With r²SCAN, we obtain for the Ca-La-Ir-Al compound CaLaIr2Al in Imm2, no. 44 an ε_2^inter(0.5 eV) of 30, an ε_2^inter(0.75 eV) of 37, an ε_2^inter(1 eV) of 28, an ε_2^inter(1.25 eV) of 25, an ε_2^inter(1.5 eV) of 22 and an ε_2^inter(2 eV) of 14.
With r²SCAN, we obtain for ZrTi3 in Pmmn an ε_2^inter(3 eV) of 15 and an ε_2^inter(5 eV) of 8.1.
Calculations on the Yb-Cu-In compound YbCu4In in F-43m, no. 216 with r²SCAN yield an ε_2^inter(3 eV) of 12 and an ε_2^inter(5 eV) of 4.7.
With r²SCAN, we obtain for the Ca-Mg-In compound Ca3Mg3In8 in Immm, no. 71 an ε_2^inter(0.5 eV) of 58, an ε_2^inter(0.75 eV) of 37, an ε_2^inter(1 eV) of 35, an ε_2^inter(1.25 eV) of 40, an ε_2^inter(1.5 eV) of 32 and an ε_2^inter(2 eV) of 32.
Calculations on Sc2CO in Pmmn, no. 59 with r²SCAN yield an ε_2^inter(3 eV) of 6.3 and an ε_2^inter(5 eV) of 7.0.
Calculations on Pd8Si2P in C2/m with r²SCAN yield an ε_2^inter(3 eV) of 11 and an ε_2^inter(5 eV) of 6.6.
Calculations on the Ir-Hf-In compound Ir2HfIn in I4/mmm, no. 139 with r²SCAN yield an ε_2^inter(3 eV) of 17 and an ε_2^inter(5 eV) of 15.
Calculations on Y3Te4 in Pbam with r2SCAN+rVV10 yield an ε_2^inter(3 eV) of 8.8 and an ε_2^inter(5 eV) of 7.3.
Calculations on LaHfCu in P4/nmm with r²SCAN yield an ε_2^inter(0.5 eV) of 48, an ε_2^inter(0.75 eV) of 48, an ε_2^inter(1 eV) of 37, an ε_2^inter(1.25 eV) of 30, an ε_2^inter(1.5 eV) of 26 and an ε_2^inter(2 eV) of 18.
With r²SCAN, we obtain for Ca3Ni4Ga4 in I-43m an ε_2^inter(0.5 eV) of 85, an ε_2^inter(0.75 eV) of 73, an ε_2^inter(1 eV) of 38, an ε_2^inter(1.25 eV) of 27, an ε_2^inter(1.5 eV) of 18 and an ε_2^inter(2 eV) of 14.
Calculations on the Sr-Zn-Ga compound Sr2Zn4Ga in P21/m, no. 11 with r²SCAN yield an ε_2^inter(3 eV) of 11 and an ε_2^inter(5 eV) of 3.8.
Calculations on EuZn2Si2 (europium zinc silicide) in I4/mmm, no. 139 with r²SCAN yield an ε_2^inter(3 eV) of 21 and an ε_2^inter(5 eV) of 8.1.
With r²SCAN, we obtain for the Mg-Pd-Al compound MgPdAl2 in Cmcm, no. 63 an ε_2^inter(0.5 eV) of 82, an ε_2^inter(0.75 eV) of 52, an ε_2^inter(1 eV) of 32, an ε_2^inter(1.25 eV) of 23, an ε_2^inter(1.5 eV) of 17 and an ε_2^inter(2 eV) of 11.
With r²SCAN, we obtain for La2SnO2 in I4/mmm an ε_2^inter(3 eV) of 10 and an ε_2^inter(5 eV) of 4.0.
Calculations on the La-Ag-In-Ga compound La2Ag3In4Ga in P-4m2, no. 115 with r²SCAN yield an ε_2^inter(0.5 eV) of 72, an ε_2^inter(0.75 eV) of 33, an ε_2^inter(1 eV) of 22, an ε_2^inter(1.25 eV) of 20, an ε_2^inter(1.5 eV) of 27 and an ε_2^inter(2 eV) of 17.
Calculations on CuScTe2 in P2/m with r2SCAN+rVV10 yield an ε_2^inter(3 eV) of 13 and an ε_2^inter(5 eV) of 6.2.
Calculations on LaCu2As2O4Se2 in C2/m, no. 12 with r²SCAN yield an ε_2^inter(0.5 eV) of 2.2, an ε_2^inter(0.75 eV) of 0.74, an ε_2^inter(1 eV) of 0.24, an ε_2^inter(1.25 eV) of 0.28, an ε_2^inter(1.5 eV) of 0.27 and an ε_2^inter(2 eV) of 6.5.
With r²SCAN, we obtain for NbWSi (niobium tungsten silicide) in Pnma, no. 62 an ε_2^inter(3 eV) of 18 and an ε_2^inter(5 eV) of 11.
Calculations on In3Te4 (indium telluride) in P-43m, no. 215 with r2SCAN+rVV10 yield an ε_2^inter(3 eV) of 11 and an ε_2^inter(5 eV) of 10.
With r²SCAN, we obtain for PdCuP (palladium copper phosphide) in F-43m, no. 216 an ε_2^inter(3 eV) of 2.9 and an ε_2^inter(5 eV) of 8.4.
With r²SCAN, we obtain for Ni5SbAs in P4/mmm, no. 123 an ε_2^inter(0.5 eV) of 49, an ε_2^inter(0.75 eV) of 30, an ε_2^inter(1 eV) of 32, an ε_2^inter(1.25 eV) of 31, an ε_2^inter(1.5 eV) of 23 and an ε_2^inter(2 eV) of 17.
Calculations on the Ti-Ir-In compound Ti3Ir2In3 in P-62m, no. 189 with r²SCAN yield an ε_2^inter(3 eV) of 18 and an ε_2^inter(5 eV) of 11.
Calculations on the Mn-Rh-Ir compound MnRhIr2 in P4/mmm, no. 123 with r²SCAN yield an ε_2^inter(0.5 eV) of 182, an ε_2^inter(0.75 eV) of 100, an ε_2^inter(1 eV) of 69, an ε_2^inter(1.25 eV) of 53, an ε_2^inter(1.5 eV) of 47 and an ε_2^inter(2 eV) of 32.
Calculations on Sc6OsTe2 (scandium osmium telluride) in P-62m, no. 189 with r²SCAN yield an ε_2^inter(0.5 eV) of 63, an ε_2^inter(0.75 eV) of 29, an ε_2^inter(1 eV) of 34, an ε_2^inter(1.25 eV) of 23, an ε_2^inter(1.5 eV) of 23 and an ε_2^inter(2 eV) of 13.
Calculations on the Zr-Sn compound Zr7Sn in Fm-3m, no. 225 with r²SCAN yield an ε_2^inter(3 eV) of 15 and an ε_2^inter(5 eV) of 8.1.
Calculations on Y3Pd2Si4 (yttrium palladium silicide) in C2/m, no. 12 with r²SCAN yield an ε_2^inter(3 eV) of 9.7 and an ε_2^inter(5 eV) of 9.3.
Calculations on Mg5Ag2Ga in Pbam with r²SCAN yield an ε_2^inter(0.5 eV) of 128, an ε_2^inter(0.75 eV) of 101, an ε_2^inter(1 eV) of 76, an ε_2^inter(1.25 eV) of 54, an ε_2^inter(1.5 eV) of 39 and an ε_2^inter(2 eV) of 20.
With r²SCAN, we obtain for CaScAu2Si2 (calcium scandium gold silicide) in P-6m2, no. 187 an ε_2^inter(0.5 eV) of 24, an ε_2^inter(0.75 eV) of 26, an ε_2^inter(1 eV) of 20, an ε_2^inter(1.25 eV) of 16, an ε_2^inter(1.5 eV) of 14 and an ε_2^inter(2 eV) of 13.
Calculations on Sc2PtSe (scandium platinum selenide) in Cmcm, no. 63 with r²SCAN yield an ε_2^inter(0.5 eV) of 28, an ε_2^inter(0.75 eV) of 13, an ε_2^inter(1 eV) of 9.5, an ε_2^inter(1.25 eV) of 9.7, an ε_2^inter(1.5 eV) of 9.3 and an ε_2^inter(2 eV) of 9.3.
Calculations on the Gd-Pd-Pt-In compound GdPdPtIn in P63mc, no. 186 with r²SCAN yield an ε_2^inter(3 eV) of 10 and an ε_2^inter(5 eV) of 7.9.
Calculations on La2Pd3InAl4 in P-4m2 with r²SCAN yield an ε_2^inter(3 eV) of 7.4 and an ε_2^inter(5 eV) of 8.1.
Calculations on Hf2Ni2Ir4B (hafnium nickel iridium boride) in I4/mmm, no. 139 with r²SCAN yield an ε_2^inter(0.5 eV) of 35, an ε_2^inter(0.75 eV) of 34, an ε_2^inter(1 eV) of 29, an ε_2^inter(1.25 eV) of 22, an ε_2^inter(1.5 eV) of 20 and an ε_2^inter(2 eV) of 28.